A top Al atom (originally bonded to 5 F) carrying 1 HCOO (the surface has 1 F fewer) on amorphous form of AlF3 (1.39 nm² cell) was studied in r2SCAN+rVV10 (remark: one site of one small amorphous model), where its Bader charge on Al equals 2.64 e, its net Bader charge of all ligands equals -0.85 e, its outward atomic displacement of Al equals 0.11 angstrom, its length of the shortest bond between Al and a surface atom equals 1.81 angstrom and its number of surface atoms still bonded to the Al atom equals 3.